Ca2LaTaO6 (space group C2/m, monoclinic), [100], [010] shear strain component = +3.38% by DFT (PBEsol) => lowest optical phonon frequency at Γ (imaginary shown as negative) -37.01 cm^-1, average electronic part of the relative permittivity 4.511, orientationally averaged refractive index in the long-wavelength limit 2.124